Computed values

AlCu (P-6m2) by PET-OMat-S (machine-learned potential) -> formation energy -0.05 eV/atom [expt.: AlCu (η2, C2/m): formation enthalpy -39.9 kJ/mol, or -0.207 eV/atom]
ZrAl4GeO10 (Amm2) by r²SCAN -> formation energy -3.08 eV/atom